Simulation summary

Crystal & Symmetry & Functional & Result \\
\hline
AlCrRuV & F-43m, No. 216 & r²SCAN & number of 3p electrons per aluminum atom in filled states 2.4; barycentre of the filled part of the Al 3p band referenced to the Fermi energy -3.52 eV \\
Hf2Rh3Al & P-3m1 & r²SCAN & number of 5d electrons per hafnium atom in filled states 2.8; barycentre of the filled part of the Hf 5d band referenced to the Fermi energy -3.31 eV; number of 4d electrons per rhodium atom in filled states 8.3; barycentre of the filled part of the Rh 4d band referenced to the Fermi energy -3.37 eV; number of 3p electrons per aluminum atom in filled states 2.2; barycentre of the filled part of the Al 3p band referenced to the Fermi energy -3.92 eV \\
C$_{16}$H$_{14}$N$_4$OS & P-1, No. 2 & r2SCAN+rVV10 & number of 2p electrons per carbon atom in filled states 2.8; occupied C 2p band centre relative to the VBM -4.42 eV; number of 1s electrons per hydrogen atom in filled states 0.7; occupied H 1s band centre relative to the VBM -5.05 eV; number of 2p electrons per oxygen atom in filled states 4.5; occupied O 2p band centre relative to the VBM -3.71 eV \\
Ca$_2$Sn$_3$Zn & P6$_3$/mmc, No. 194 & r²SCAN & number of 3d electrons per zinc atom in filled states 10; barycentre of the filled part of the Zn 3d band referenced to the Fermi energy -8.15 eV; number of 5s electrons per tin atom in filled states 1.6; barycentre of the filled part of the Sn 5s band referenced to the Fermi energy -7.99 eV; number of 5p electrons per tin atom in filled states 3.5; barycentre of the filled part of the Sn 5p band referenced to the Fermi energy -2.90 eV \\
C$_{10}$H$_{18}$N$_4$O$_4$S$_3$ & P-1, No. 2 & r2SCAN+rVV10 & number of 2p electrons per carbon atom in filled states 2.7; occupied C 2p band centre relative to the VBM -5.21 eV; number of 1s electrons per hydrogen atom in filled states 0.7; occupied H 1s band centre relative to the VBM -5.22 eV; number of 2p electrons per oxygen atom in filled states 4.4; occupied O 2p band centre relative to the VBM -4.34 eV \\
Rb$_2$Te$_6$UY$_2$ & C2/m, No. 12 & r2SCAN+rVV10 & number of 5s electrons per tellurium atom in filled states 1.7; occupied Te 5s band centre relative to the VBM -10.14 eV; number of 5p electrons per tellurium atom in filled states 4.7; occupied Te 5p band centre relative to the VBM -1.75 eV \\
TaZn$_4$Zr$_5$ & P4/mmm, No. 123 & r²SCAN & number of 4d electrons per zirconium atom in filled states 3.4; barycentre of the filled part of the Zr 4d band referenced to the Fermi energy -1.63 eV; number of 5d electrons per tantalum atom in filled states 4.0; barycentre of the filled part of the Ta 5d band referenced to the Fermi energy -1.47 eV; number of 3d electrons per zinc atom in filled states 9.9; barycentre of the filled part of the Zn 3d band referenced to the Fermi energy -7.21 eV \\
Ca2PdSb & P21/m & r2SCAN+rVV10 & number of 4d electrons per palladium atom in filled states 9.7; barycentre of the filled part of the Pd 4d band referenced to the Fermi energy -2.64 eV; number of 5s electrons per antimony atom in filled states 1.7; barycentre of the filled part of the Sb 5s band referenced to the Fermi energy -9.50 eV; number of 5p electrons per antimony atom in filled states 4.6; barycentre of the filled part of the Sb 5p band referenced to the Fermi energy -2.50 eV \\